Simulation summary

Calculations on tetragonal MgMnO3 (magnesium manganese oxide) (I4/mcm, #140) with PBEsol yield a total magnetic moment per atom of 0.00 Bohr magnetons per atom.
Calculations on hexagonal intermetallic Mn6ZnSn6 (P6/mmm, #191) with PBE yield a total magnetic moment per atom of 1.14 Bohr magnetons per atom.
Calculations on L10-ordered GaMn (at 3 GPa) with PBE yield a total magnetic moment per atom of 1.23 Bohr magnetons per atom.
With PBE, we obtain for orthorhombic intermetallic Y4NiSn8 (Pmm2, #25) a total magnetic moment per atom of 0.00 Bohr magnetons per atom.
Calculations on orthorhombic HfNbTi2O8 (hafnium niobium titanium oxide) (Cmm2, #35) with MS2 yield a total magnetic moment per atom of 0.08 Bohr magnetons per atom.
Calculations on hexagonal GeMn3Ni3P2 (P-6, #174) with LDA yield a total magnetic moment per atom of 0.89 Bohr magnetons per atom.
Calculations on orthorhombic Ba2Fe3As4 (barium iron arsenide) (Ibam, #72) with PBE yield a total magnetic moment per atom of 0.00 Bohr magnetons per atom.
Calculations on cubic perovskite KMnF3 (Pm-3m) (spins alternating (111) planes) with PBE yield a total magnetic moment per atom of 0.00 Bohr magnetons per atom.